DFT results

ordered Ta0.5Nb0.5As2 (Cm, no. 8), +3% uniaxial deformation along [001], cell otherwise fixed by HISS+SOC (remark: doubtful: the gap is so narrow that the bands may be crossed or inverted) -> calculated direct band gap 0.314 eV
Fe-Cu-Al compound Fe2CuAl3 (P4/mmm, no. 123), [110] axis strained uniaxially by +0.75% by r2SCAN (remark: doubtful: the cells may be in different spin or electronic states, so their differences needn't come from the stated change; without LO-TO splitting) -> highest phonon wavenumber at q = 0 (without LO–TO splitting) 369 cm⁻¹